DFT results

Formula	Space group	Case	Method	Remark	Result
In₄SnS₃	I4/mmm	-	PET-MAD-S 1.6 (machine-learned potential)	-	formation energy -0.44 eV per atom
ZrTiAg	I4mm	-	r2SCAN+SOC	-	density of states within about 0.2 eV of the Fermi level 0.598 states/eV per atom; mean Fermi velocity 3.517 10⁵ m/s
NbIr2	Cmcm	-	DFT (PBEsol)	-	phonon-limited resistivity at 300 K 34.7 μΩ cm
Ta₂CoAl₃	R-3m	+1% strain along [11-20], no Poisson relaxation	DFT (PBEsol)	without LO-TO splitting	highest zone-center phonon 542 cm⁻¹
cobalt monosilicide	Immm	shear strain of +3.38% between the [010] and [001] directions	r2SCAN meta-GGA	-	lowest optical phonon at the zone centre (negative if imaginary) 184.6 cm⁻¹
W₃Mo	Pm-3n	-	DFT-LDA	-	formation energy 0.10 eV per atom
NbRhCo₄	F-43m	-	DFT (PBEsol)	-	density of states within about 0.2 eV of the Fermi level 1.582 states/eV per atom; spin polarisation near the Fermi level -62.90 %; shear modulus (Hill average) 98.34 GPa; Young's modulus (Hill average) 259.8 GPa; elastic constant C11 368.0 GPa; elastic constant C12 179.1 GPa
Cd₃Hg₂Se₅	I-4m2	+1% [100] uniaxial strain	DFT (PBEsol)	-	energy relative to the unstrained cell 0.365 meV/atom; uniaxial stress, positive in tension 0.415 GPa